Q: What does r2SCAN + one-dimensional multiphonon theory with HSE06 coupling give for interstitial Ir in 4H-SiC (P63mc) (net spin 0 μB at charge +1 and 1 μB at charge 0) (remark: other routes probably dominate; depends on where the coupling is taken; such values missed their lab check badly, and real capture can be far faster)?
A: The direct multiphonon capture cross-section at 300 K (electron capture at charge +1) is 5.8e-18 cm².

Q: What does r²SCAN give for an In atom (neighbours O at 2.02, 2.05 and 2.07 Å; nearest metal Zn at 3.10 Å; 1.91 Å from the defect) with the most spin in its sphere at an O vacancy (charge +1; the missing O was bonded to 1 In and 2 Zn; nearest metals Zn at 1.8 Å, In at 1.9 Å, Zn at 1.9 Å, Zn at 2.9 Å and In at 3.0 Å) in amorphous 1:1:4 indium-gallium-zinc oxide (remark: not checked against measurements; a learned potential made the glass; this method's Ga and In couplings were 30 to 70% too small in two measured radicals; the isotropic part lacks core polarization; this form is never the stable one in HSE06)?
A: The isotropic ¹¹⁵In hyperfine coupling is 1159 MHz, the principal ¹¹⁵In hyperfine value (smallest in size) is 1092 MHz, the principal ¹¹⁵In hyperfine value (middle in size) is 1094 MHz and the principal ¹¹⁵In hyperfine value (largest in size) is 1291 MHz.